Computed values

Compound	Symmetry	System	Theory	Remark	Result
GaN	-	complex formed by a missing Ga atom and Sc on the Ga site, spin magnetic moments of 2 and 3 μB in charge states +1 and 0, respectively	r2SCAN	may be a broken-symmetry spin state; the spin is unsure; the pair isn't bound at some charges; one charge would lose its carrier to a band	mass-weighted displacement ΔQ between the charge states (+1/0) 1.23 amu^½ Å; largest displacement of an atom between the charge states (+1/0) 0.10 Å
InGaZnO4	P2/m, No. 10	zinc–oxygen divacancy, ordered cation arrangement, at the O site with 2 Ga and 2 Zn nearest neighbours, mean distance 1.99 Å, net magnetization 0 μB in charge state +2 and 1 μB in charge state +1, metastable structure in charge state +1	HISS	one charge is never the lowest (negative U)	mass-weighted displacement ΔQ between the charge states (+2/+1) 4.35 amu^½ Å; largest displacement of an atom between the charge states (+2/+1) 0.33 Å
monoclinic HfO2	-	Au on the Hf site, spin magnetic moments of 1 and 0 μB in charge states 0 and -1, respectively	HSE06	one charge is never the lowest (negative U)	mass-weighted displacement ΔQ between the charge states (0/-1) 3.39 amu^½ Å; largest displacement of an atom between the charge states (0/-1) 0.22 Å
β-Si3N4	P63/m	As on Si's site, net spin 1 μB at charge -4 and 0 μB at charge -5	HISS	it has rearranged away from the named sites; one charge is never the lowest (negative U); an unsure charge correction	mass-weighted displacement ΔQ between the charge states (-4/-5) 2.69 amu^½ Å; largest displacement of an atom between the charge states (-4/-5) 0.23 Å
Si	-	S–vacancy pair, spin magnetic moments of 1 and 0 μB in charge states +1 and 0, respectively	HSE06	the spin is unsure	mass-weighted displacement ΔQ between the charge states (+1/0) 4.20 amu^½ Å; largest displacement of an atom between the charge states (+1/0) 0.42 Å
low quartz (SiO2)	-	Ir on the Si site, spin magnetic moments of 2 and 1 μB in charge states -1 and -2, respectively	HSE06	-	mass-weighted displacement ΔQ between the charge states (-1/-2) 3.35 amu^½ Å; largest displacement of an atom between the charge states (-1/-2) 0.43 Å
AlN	-	N antisite on the Al site, total spin moment of 1 μB in the -3 charge state and 0 μB in the -4 charge state, with a metastable structure in the -3 charge state	r2SCAN	an unsure charge correction	mass-weighted displacement ΔQ between the charge states (-3/-4) 4.86 amu^½ Å; largest displacement of an atom between the charge states (-3/-4) 0.82 Å
interstitial O near the interface of amorphous HfO2 on amorphous In3GaZn2O8	-	0.4 Å into the amorphous In3GaZn2O8 from interface 1, bonded to 1 Hf + 1 O + 2 Zn at charge 0, bonded to 2 In + 2 Zn at charge -2	HSE06	one site in one model; a metastable level; the glass itself may hold the carrier; not converged with the cell's size; this method missed its lab check; includes rebonding	mass-weighted displacement ΔQ between the charge states (0/-1) 15.1 amu^½ Å
rutile TiO2	P42/mnm, No. 136	Ag on the Ti site, spin magnetic moments of 0 and 1 μB in charge states +1 and 0, respectively	r2SCAN	the same atoms are lower as another defect; depends on the cell's size	mass-weighted displacement ΔQ between the charge states (+1/0) 1.13 amu^½ Å; largest displacement of an atom between the charge states (+1/0) 0.10 Å
α-Al2O3	R-3c, No. 167	missing Al atom, spin magnetic moments of 3 and 2 μB in charge states 0 and -1, respectively	HISS	the spin is unsure	mass-weighted displacement ΔQ between the charge states (0/-1) 1.59 amu^½ Å; largest displacement of an atom between the charge states (0/-1) 0.17 Å
C	Fd-3m, No. 227	interstitial H, spin magnetic moments of 1 and 0 μB in charge states 0 and -1, respectively	HISS	-	mass-weighted displacement ΔQ between the charge states (0/-1) 0.27 amu^½ Å; largest displacement of an atom between the charge states (0/-1) 0.04 Å
zinc-blende SiGe	F-43m	vacancy of Si, an ordered alloy, net spin 2 μB at charge -2 and 1 μB at charge -3	r2SCAN	the spin is unsure; one charge would lose its carrier to a band	mass-weighted displacement ΔQ between the charge states (-2/-3) 2.08 amu^½ Å; largest displacement of an atom between the charge states (-2/-3) 0.11 Å
4H-SiC	-	complex formed by a missing C atom and Cl on the C site, at two h-type C lattice sites, spin moment 1 μB in the 0 charge state and 0 μB in the -1 charge state	HISS	-	mass-weighted displacement ΔQ between the charge states (0/-1) 1.05 amu^½ Å; largest displacement of an atom between the charge states (0/-1) 0.13 Å
monoclinic Ga2O3	-	Te on the O site, O site with 3 Ga ligands, mean bond length 1.91 Å, net spin moment 1 μB when the charge is +1 and 0 μB when it is 0	HISS	one charge is never the lowest (negative U)	mass-weighted displacement ΔQ between the charge states (+1/0) 3.65 amu^½ Å; largest displacement of an atom between the charge states (+1/0) 0.25 Å
V_O near the SiO2/Si(001) interface	-	site in the amorphous SiO2 film, 0.6 Å off interface 2, CN = 2 (Si)	HSE06	one site in one model; one charge is only metastable; this method missed its lab check; includes rebonding	mass-weighted displacement ΔQ between the charge states (+2/0) 14.6 amu^½ Å
Ge	-	Ga–vacancy pair, spin magnetic moments of 0 and 1 μB in charge states -1 and -2, respectively	HISS	the spin is unsure	mass-weighted displacement ΔQ between the charge states (-1/-2) 2.66 amu^½ Å; largest displacement of an atom between the charge states (-1/-2) 0.12 Å